Calculated properties

The neutral B vacancy (site 3 of 5) in InB5N4As2 [Cm] (36-atom cell) was studied in GFN1-xTB (tight binding), where its calculated highest occupied to lowest unoccupied eigenvalue gap equals 0.000 eV.
Within rVV10, a neutral Sb vacancy (site 5 of 7) in InGa6Sb7 [P1] (28-atom cell) is found to have a calculated highest occupied to lowest unoccupied eigenvalue gap of 0.000 eV.
Within PBE0-1/3, the neutral Rh vacancy in BaRh2F12 [P-1] (30-atom cell) is found to have a calculated highest occupied to lowest unoccupied eigenvalue gap of 1.865 eV, a net magnetic moment of the simulation cell (spin only) of 9 Bohr magnetons and a maximum atom-resolved spin moment of 1.255 Bohr magnetons.
Within optB88-vdW, Sb incorporated on the Te sublattice in AuCuTeSe3 [P2_1/m] (1 in 4) is found to have a calculated highest occupied to lowest unoccupied eigenvalue gap of 0.000 eV.
Within DFT-HSE06, the neutral Se vacancy (6-fold site) in La2Se3 [P2_1/m] (30-atom cell) is found to have a calculated highest occupied to lowest unoccupied eigenvalue gap of 0.000 eV.
Se incorporated on the Ga sublattice in 3C-GaP (12.5% Se) was studied in DFT (LDA), where its calculated highest occupied to lowest unoccupied eigenvalue gap equals 0.000 eV.
Within DFT-HSE06, a neutral In vacancy in Mg2InVO6 [R3] (40-atom cell) is found to have a calculated highest occupied to lowest unoccupied eigenvalue gap of 1.863 eV, a net magnetic moment of the simulation cell (spin only) of 3 Bohr magnetons and a maximum atom-resolved spin moment of 0.631 Bohr magnetons.
A neutral native Ta interstitial in Ag3TaSe2Te2 [Cmm2] (32-atom cell) was studied in EV93, where its calculated highest occupied to lowest unoccupied eigenvalue gap equals 0.218 eV.